First-principles data

HfMnInS3 (Cmcm), neutral Mn vacancy, 36-atom cell, from the pure elements by DFT-PBEsol (remark: not the ground state) -> ΔEf 0.1 eV
CdSnZn2O4 (Pm), neutral V_Zn center (site 1 of 2), 32-atom simulation cell, with respect to the elemental phases by rVV10 (remark: doubtful: a label or description may not fit the structure that was computed) -> ΔEf 3.7 eV
ordered InSe0.75S0.25 (Imm2), neutral In_i center, 32-atom simulation cell, with respect to the elemental phases by r2SCAN+rVV10 (remark: doubtful: the cells may differ in a second way, such as a distortion that only some of them made, so their differences needn't come from the stated change) -> ΔEf 1.8 eV
Ga3B5N4As4 (Cm), neutral V_N center (site 1 of 4), 32-atom simulation cell, with respect to the elemental phases by rev-vdW-DF2 (remark: doubtful: it includes the strain energy of another functional's geometry) -> ΔEf 2.0 eV
ScTiAl6 (P4/mmm), neutral Sc-on-Al antisite (next to 8 Al and 4 Ti), 32-atom cell, from the pure elements by DFT-PBEsol -> ΔEf 0.4 eV
HfGe2Si3N8 (R-3m), neutral Si-on-Ge antisite, 28-atom cell, from the pure elements by DFT-r2SCAN -> ΔEf -1.9 eV
Li2MgRuO4 (P2/m), neutral Li interstitial, 32-atom cell, from the pure elements by DFT-PBEsol (remark: doubtful) -> ΔEf -0.8 eV
Zr4CN3 (P-1), neutral V_Zr center (site 5 of 5), 32-atom simulation cell, with respect to the elemental phases by DFT-r2SCAN -> ΔEf 3.0 eV
La2GeMoO8 (I-4), neutral V_Mo center, 48-atom simulation cell, with respect to the elemental phases by DFT-r2SCAN -> ΔEf 17.4 eV
Zr3Ni4Si2 (P31m), neutral V_Ni center (12-fold site), 27-atom simulation cell, with respect to the elemental phases by BEEF-vdW (remark: doubtful: it includes the strain energy of another functional's geometry) -> ΔEf 2.4 eV
ordered In0.25Ga0.75P0.5As0.5 (R3m), neutral Ga_P center (site 3 of 4), 48-atom simulation cell, with respect to the elemental phases by DFT-r2SCAN -> ΔEf 2.5 eV
Zr6IrTe2 (P31m), neutral V_Zr center (14-fold site), 27-atom simulation cell, with respect to the elemental phases by DFT-r2SCAN -> ΔEf 2.6 eV
CoAl6Si2 (P31m), neutral V_Si center, 27-atom simulation cell, with respect to the elemental phases by SCAN+rVV10 -> ΔEf 1.2 eV
ScHfN2 (P63/mmc), neutral Sc-on-Hf antisite, 32-atom cell, from the pure elements by DFT-HSE06 (remark: doubtful: it includes the strain energy of another functional's geometry) -> ΔEf -0.5 eV
ordered In0.5Ga0.5Se0.625Te0.375 (Pm), neutral Te_Se center (site 2 of 5), 32-atom simulation cell, with respect to the elemental phases by PET-OMat-S+D3(BJ) (machine-learned potential) -> ΔEf 0.5 eV
silver fluoride (AgF) (P63/mmc), neutral V_Ag center, F-rich limit, 36-atom supercell by r2SCAN+D4 -> ΔEf -1.0 eV
SrRh6SiAs3 (P-6m2), neutral As vacancy, 33-atom cell, from the pure elements by DFT-r2SCAN -> ΔEf 2.7 eV
molybdenum trioxide (MoO3) (P1), neutral V_Mo center (site 3 of 4), Mo-rich limit, 32-atom supercell by AM05 (remark: doubtful: it includes the strain energy of another functional's geometry) -> ΔEf 11.6 eV
ordered LaNi2Ge0.5Si1.5 (P-4m2), neutral V_Si center (5-fold site), 30-atom simulation cell, with respect to the elemental phases by r2SCAN+rVV10 -> ΔEf 3.0 eV
ordered Sn0.4Ge0.6Se0.2Te0.8 (Cm), neutral Te_Ge center (site 2 of 3), 30-atom simulation cell, with respect to the elemental phases by r2SCAN+SOC (remark: doubtful: it includes the strain energy of another functional's geometry) -> ΔEf 1.2 eV
PbSnSe2 (P-1), neutral V_Se center (next to 4 Pb and 2 Sn), 32-atom simulation cell, with respect to the elemental phases by SG4 (remark: doubtful: it includes the strain energy of another functional's geometry) -> ΔEf 2.1 eV
ordered Ga0.5Al0.5As0.5Sb0.5 (P-4m2), neutral As_Ga center, 32-atom simulation cell, with respect to the elemental phases by r2SCAN+D3(BJ)-ATM -> ΔEf 1.9 eV
ordered Sn0.375Ge0.25Si0.375 (Pmm2), neutral Cu_i center, 32-atom simulation cell, with respect to the elemental phases by SevenNet-l3i5 (machine-learned potential) -> ΔEf 1.2 eV
ordered GeS0.5Se0.25Te0.25 (R3m), neutral S_Se center, 32-atom simulation cell, with respect to the elemental phases by PET-MAD-S 1.6 (machine-learned potential) -> ΔEf 0.0 eV
ordered In0.25Ga0.625Al0.125P (P3m1), neutral In_Ga center (site 3 of 5), 48-atom simulation cell, with respect to the elemental phases by DFT-PBEsol -> ΔEf 0.4 eV
ZrBr2Cl (Amm2), neutral V_Cl center, 32-atom simulation cell, with respect to the elemental phases by r2SCAN+D3(BJ) -> ΔEf 4.6 eV
TiNb3Co8 (P3m1), neutral Nb vacancy (next to 12 Co and 4 Nb), 36-atom cell, from the pure elements by DFT-r2SCAN (remark: doubtful) -> ΔEf 2.3 eV
LaScNi2Ga2 (P-3m1), neutral Ga_Sc center, 24-atom simulation cell, with respect to the elemental phases by MACE-MPA-0 (machine-learned potential) -> ΔEf 1.0 eV
Cd7ZnSeTe7 (R3m), neutral Cd vacancy (site 3 of 7), 48-atom cell, from the pure elements by DFT-HSE06 (remark: doubtful: it includes the strain energy of another functional's geometry) -> ΔEf 3.4 eV
Mg3TiRh4 (P4/mmm), neutral Ti_Mg center (site 2 of 3), 32-atom simulation cell, with respect to the elemental phases by DFT-HSE06 (remark: doubtful: it includes the strain energy of another functional's geometry) -> ΔEf -1.8 eV
Rb3As2 (C2/c), neutral Rb vacancy (14-fold site), 30-atom cell, As-rich by DFT-r2SCAN -> ΔEf 0.2 eV
calcium indate (CaIn2O4) (Cmcm), neutral V_Ca center, 28-atom simulation cell, with respect to the elemental phases by optB88-vdW (remark: doubtful: it includes the strain energy of another functional's geometry) -> ΔEf 9.8 eV